First-principles data

We ran DFT-r2SCAN on the Si dangling bond backed by Si_2O, with added OH, in the interface region of SiO2 on a Si(001) substrate (located in Si, interface 1 at a distance of 1.3 Å) (remark: one site in one model; its depth differs with its charge; this method missed its lab check) and found that its length of the O-H bond, charge 0 is 0.963 angstrom, its harmonic O-H stretch wavenumber, charge state 0 is 3796 cm-1, its fundamental O-H stretch frequency (anharmonic), charge state 0 is 3621 cm-1, its harmonic O–deuterium stretch wavenumber, q = 0 is 2763 cm-1 and its O-D stretch frequency including anharmonicity, defect charge 0 is 2670 cm-1.